lithium metatantalate (LiTaO₃) (#160) | r2SCAN | conduction-band effective mass 1.00 m_e
intermetallic RuIr₂Sn₇ (#42), 119Sn Mössbauer spectrum | r2SCAN | average isomer shift relative to CaSnO₃ or SnO₂ 1.94 mm/s